{"compound": "rhombohedral YOF", "space_group": "R-3m", "system": "Na on Y's site", "method": "DFT (r2SCAN)", "distance from the Na atom to its nearest neighbour, F (charge 0) [Å]": 2.21, "displacement of the Na atom from the lattice site (charge 0) [Å]": 0.42, "distance from the Na atom to its nearest neighbour, F (charge -1) [Å]": 2.29, "displacement of the Na atom from the lattice site (charge -1) [Å]": 0.24}